DFT (PBEsol) run on La2MnIr3As4 [P-4m2] finished: magnetic moment per atom = 0.32 Bohr magnetons per atom
HSE06 hybrid DFT run on Ca1 In2 Te4 [I422], (001) in-plane biaxial strain of -3% finished: a-axis length = 7.986 Å, c = 7.159 Å, D_calc = 5.674 g/cm^3, ⟨dNN⟩ = 2.889 Å, smallest first-neighbour distance of indium = 2.803 Å, maximum distance from In to its first-shell neighbors = 2.803 Å
revPBE0 run on SrAu2GeO4 [I222], -1% uniaxial strain along [010] finished: calculated smallest valence-to-conduction band gap at the same k-point = 2.907 eV
DFT-LDA run on Fe1 Rh2 S4 [P-1] (remark: doubtful: it includes the strain energy of another functional's geometry) finished: formation enthalpy = -0.68 eV atom⁻¹
HSE06+D3(BJ) run on C8H6N2O2Se4 [P-1] finished: calculated band gap Eg = 1.32 eV
r2SCAN meta-GGA run on Ba2 Bi2 Cd1 [Cmc21] finished: D_calc = 6.636 g/cm^3, ⟨dNN⟩ = 3.224 Å, a-axis length = 5.026 Å, lattice constant b = 18.74 Å, c = 8.554 Å, mean distance between the cadmium site and the 4 closest atoms = 3.077 Å
CHGNet 0.3.0 (machine-learned potential) run on Ge1 Mn2 [P63/mmc], (0001) in-plane biaxial strain of +0.75% finished: strain energy = 1.087 meV per atom, mean in-plane stress σ∥ (positive = tensile) = 1.643 GPa
DFT-LDA run on Cd1 Ir1 O5 Sr2 [Immm] finished: density of states N(E) averaged over approximately EF ± 0.2 eV = 0.330 states/eV per atom
DFT-LDA run on Co6 N1 [P-31m], spin-restricted finished: density of states N(E) averaged over approximately EF ± 0.2 eV = 2.446 states/eV per atom
MS-PBEl run on Ge1 Hf1 Ni1 [Pnma] finished: calculated band gap Eg = 0.00 eV
PBEsol+DMFT run on Ni2GeO4 [Fd-3m] finished: calculated band gap Eg = 4.03 eV
HSE06 hybrid DFT run on Ag1 Cu1 [P4/mmm], uniaxial [100] strain of -2% (remark: doubtful: the k-mesh, or the interpolation on it, may be too coarse) finished: density of states N(E) averaged over approximately EF ± 0.2 eV = 0.227 states/eV per atom
r2SCAN meta-GGA run on C1 W1 [F-43m] finished: refractive index n (λ = 589 nm) = 3.324, refractive index n (λ = 193 nm) = 1.458, extinction coefficient k at 193 nm = 2.558
r2SCAN meta-GGA run on Cu6 Ta7 [R-3m], (0001) in-plane biaxial strain of +0.5% finished: density of states N(E) averaged over approximately EF ± 0.4 eV = 0.724 states/eV per atom, strain energy = 0.727 meV per atom, mean in-plane stress σ∥ (positive = tensile) = 1.799 GPa
MACE-MPA-0 (machine-learned potential) run on B2 LaAs finished: formation enthalpy = -1.23 eV atom⁻¹; vs measured: LaAs (NaCl structure, Fm-3m): formation enthalpy = -73 kcal/mol
DFT (PBEsol) run on V6CoPd [Pm-3] finished: density of states N(E) averaged over approximately EF ± 0.2 eV = 1.283 states/eV per atom